First-principles data

[PBEsol on HSE06 geometries] monoclinic hafnium oxide (space group P2₁/c, monoclinic), defect pair of Y on the Hf site and Nb on the Hf site (YHf–NbHf), charge +1, spin 1/2, about C1 symmetry, nucleus: Hf with 7 O at 2.06 to 2.18 Å, 2.16 Å from the atom with the most spin (remark: the isotropic part lacks core polarization): isotropic component of the ¹⁷⁷Hf hyperfine tensor = -12.0 MHz, ¹⁷⁷Hf dipolar HFC A_dip (A∥ = A_iso + 2A_dip) = -0.29 MHz